Simulation summary

Compound	Case	Functional	Remark	Result
silicon	C_{i}-C_{i} complex, charge -1, C2h symmetry, local vibrational mode: the highest of 5, shared by the defect's C and C	HSE06 at r2SCAN's lattice	-	ω_harm (64-site cell, 1 k-point) 1174 1/cm
amorphous SiO2 with a surface OH density of 4.1 nm⁻²	band of the skeletal bend at N bonded to two C and Hf (mixed with the skeletal bend at Hf bonded to two N and two O; 2 modes per cell) at the reacting site after the step O-H* + O-Hf(NEtMe)3* → (O)2Hf(NEtMe)2* + HNEtMe (earlier: Hf(NEtMe)4 binds at O-H and loses NEtMe as HNEtMe), A_cell = 1.5 nm²	GGA-PBEsol	such values missed their lab check in r2SCAN+rVV10; one small patch, and a learned potential made the glass; the product may have lower forms	intensity-weighted ⟨ν̃_harm⟩ 403 1/cm